First-principles data

According to r2SCAN+U, Li<sub>5</sub>Mn<sub>6</sub>O<sub>12</sub> (P1, no. 1) has a V/N of 9.6 Å^3/atom.

At the DFT (r2SCAN) level, DyMgPd (P-62m, no. 189) shows a V/N of 21.4 Å^3/atom.

At the DFT (r2SCAN) level, NbO<sub>6</sub>SbTi (Pna2<sub>1</sub>, no. 33) shows a V/N of 12.9 Å^3/atom.

At the DFT (r2SCAN) level, Cu<sub>2</sub>Gd<sub>2</sub>Tl (Cmmm, no. 65) shows a V/N of 22.0 Å^3/atom.

According to r2SCANh, As<sub>8</sub>Ge<sub>16</sub>P<sub>24</sub>SnZn<sub>15</sub> (P1, no. 1) has a V/N of 20.7 Å^3/atom.

At the DFT (r2SCAN) level, BiLi<sub>8</sub>Mg<sub>48</sub>O<sub>64</sub>Sc<sub>7</sub> (I4/mmm, no. 139) shows a V/N of 9.5 Å^3/atom.

At the DFT (r2SCAN) level, GaInS<sub>4</sub>Zn (I-4, no. 82) shows a V/N of 22.8 Å^3/atom.

According to r2SCAN+rVV10, BiLa<sub>2</sub> (I4/mmm, no. 139) has a V/N of 33.9 Å^3/atom.

According to DFT (r2SCAN), Zr16GaSi7 (I422) has a V/N of 19.5 Å^3/atom.

According to r2SCANh, CuGeNO (Pmc2<sub>1</sub>, no. 26) (treated as non-magnetic) has a V/N of 13.2 Å^3/atom.

According to HSEsol, Bi17Sc6SbO36 (P1) has a V/N of 15.7 Å^3/atom.

At the DFT (PBEsol) level, orthorhombic IrO<sub>3</sub>Sr shows a V/N of 12.1 Å^3/atom.

According to r2SCAN+rVV10, Mg24Zn7CrTe32 (P-42m) has a V/N of 32.1 Å^3/atom.

According to DFT (r2SCAN), Ag<sub>6</sub>Au<sub>7</sub> (R-3m, no. 166) has a V/N of 18.6 Å^3/atom.

According to DFT (r2SCAN), rock-salt hafnium monoboride has a V/N of 14.0 Å^3/atom.

According to DFT (r2SCAN), BNbTa (Cmcm, no. 63) has a V/N of 13.7 Å^3/atom.